First-principles data

Calculations on K₄ZnAsP (R3m) with DFT (PBE) yield a density of 2.147 g/cm^3, a ⟨d_NN⟩ of 2.888 angstrom, an a-axis length of 5.732 angstrom, a c of 26.72 angstrom, an average P nearest-neighbor distance of 2.220 angstrom and an average As nearest-neighbor distance of 2.321 angstrom.

With DFT (PBEsol), we obtain for an ordered In₀.₂Al₀.₈P(112̄0) slab (R3m) (slab thickness = 3.9 Å) a ⟨d_NN⟩ of 2.317 angstrom, a film thickness (nucleus to nucleus) of 2.715 angstrom and a shortest interatomic distance of 2.292 angstrom.

With DFT (PBEsol), we obtain for an InYAl₂N₄(112̄0) slab (P3m1) (slab thickness = 6.8 Å) a valence band maximum below the vacuum level of 4.40 eV.

When OsS2 (Pa-3) is measured, the optical gap is 2.0 eV (300 K, direct). With HSE06 hybrid DFT, we obtain for pyrite-type OsS₂ (Pa3̄) a calculated band-gap energy of 0.68 eV.